Simulation summary

r²SCAN predicts that tetragonal BiCa$_4$IS$_2$ (#139) has a heat of formation of -1.78 eV per atom.
r2SCAN+D3(BJ)-ATM gives In4GaP5 (I-4) (-3% uniaxial strain along [100]) a strain energy of 5.139 meV atom⁻¹ and a stress along the uniaxial loading direction (positive for tension) of -2.188 GPa.
GGA-PBEsol predicts that Sc2SbTe (P-6m2) (remark: without LO-TO splitting) has a highest Γ-point phonon frequency of 258 cm-1.
GGA-PBEsol gives tetragonal Mo$_3$TaV$_4$ (#123) an average volume per atom of 14.3 Å^3/atom.
HSE12s predicts that tetragonal CaRh$_3$Sc$_2$ (#123) has a density of electronic states g(E) within roughly 0.2 eV on either side of the Fermi level of 0.295 states/eV per atom, a Voigt–Reuss–Hill shear modulus of 55.18 GPa, an E$_{Hill}$ of 142.5 GPa, an elastic stiffness constant C$_{11}$ of 220.5 GPa, an elastic stiffness constant C$_{12}$ of 73.46 GPa and an elastic stiffness constant C$_{13}$ of 61.17 GPa.
r2SCAN+rVV10 predicts that tetragonal CuNi (#141) (remark: doubtful: it includes the strain energy of another functional's geometry) has a heat of formation of 0.06 eV per atom.
rev-vdW-DF2 predicts that Al5In3 (Amm2) (remark: doubtful: it includes the strain energy of another functional's geometry) has a heat of formation of 0.16 eV per atom.
LDA predicts that tetragonal Cd$_3$Mg$_2$Sc$_2$Zn (#115) has a heat of formation of -0.35 eV per atom.
HISS gives cubic CdF$_6$Th (#225) an average volume per atom of 22.1 Å^3/atom.
r²SCAN predicts that tetragonal Rh$_2$Sn$_2$Sr (#139) (constrained to the SrAg$_2$Sn$_2$ lattice) has a density of electronic states g(E) within roughly 0.2 eV on either side of the Fermi level of 0.724 states/eV per atom, a direction-averaged ω$_p$ of 3.720 eV, an in-plane Drude plasma frequency of 3.609 eV, an ω$_p$ ∥ c of 3.931 eV, a direction-averaged ρλ of 15.96 10⁻¹⁶ Ω m² and a basal-plane ρλ of 14.24 10⁻¹⁶ Ω m².
HSE06+D3(BJ) predicts that trigonal ordered TiS$_{1.5}$Te$_{0.5}$ (#156) has a calculated band-gap energy of 0.00 eV.
r²SCAN predicts that tetragonal HfW$_3$ (#123) has a resistivity ρ at 300 K of 9.2 μΩ·cm.
MACE-MPA-0 (machine-learned potential) gives HfTiCu (P4/nmm) a Voigt–Reuss–Hill shear modulus of 47.37 GPa, an E$_{Hill}$ of 124.8 GPa, an elastic stiffness constant C$_{11}$ of 180.8 GPa, an elastic stiffness constant C$_{12}$ of 66.22 GPa, an elastic stiffness constant C$_{13}$ of 99.47 GPa and an elastic stiffness constant C$_{33}$ of 133.5 GPa.
PET-OMAD-S (machine-learned potential) gives cubic AgCuZn$_2$ (#225) a K$_0$ of 116 GPa.
GGA-PBEsol gives Sn3C2Si3 (P3m1) a minimum optical phonon frequency ω$_{min}$ at the Γ point (imaginary modes negative) of -32.73 cm-1.
LDA gives monoclinic ordered AlSb$_{0.25}$As$_{0.75}$ (#4) (remark: doubtful: it includes the strain energy of another functional's geometry) a heat of formation of -0.26 eV per atom.
GGA-PBEsol gives BaCF (C2/m) (remark: without LO-TO splitting) a highest Γ-point phonon frequency of 1867 cm-1.
HSE12s gives Ir10NiPt (I4/mmm) a density of electronic states g(E) within roughly 0.4 eV on either side of the Fermi level of 0.722 states/eV per atom and a formation energy referenced to the P4/mmm phases of Ir$_5$Pt and Ir$_5$Ni of 4.767 meV atom⁻¹.
GGA-PBEsol gives orthorhombic AgCuO$_2$ (#53) a λ of 0.653 and an electronic mean free path at T = 300 K of 2.264 nm.
AK13 gives rhombohedral AlSbTeZn (#160) (ε_[1$\bar{1}$00] = -2%, uniaxial) an ε$_∞$ (isotropic average) of 8.134 and an orientationally averaged refractive index in the long-wavelength limit of 2.852.
LDA gives triclinic AgCoGaSSe$_2$ (#1) (remark: not the ground state) a density of electronic states g(E) within roughly 0.4 eV on either side of the Fermi level of 0.672 states/eV per atom, a spin polarization near the Fermi level of -57.48 % and a largest single-site spin moment (m$_{max}$) of 2.074 Bohr magnetons.
MACE-MPA-0+D3(BJ) (machine-learned potential) gives rhombohedral AlBiLiO$_6$Sc (#146) an average volume per atom of 11.1 Å^3/atom.
GGA-PBEsol predicts that rhombohedral AlAu$_3$ (#166) has a ρ$_{ab}$ (phonon-limited, 300 K) of 10.09 μΩ·cm, a phonon-limited resistivity along the c axis at 300 K of 12.67 μΩ·cm, a λ of 0.324 and an electronic mean free path at T = 300 K of 14.83 nm.
HSE06 predicts that tetragonal AgNi$_2$S$_4$V (#111) has an average volume per atom of 22.1 Å^3/atom.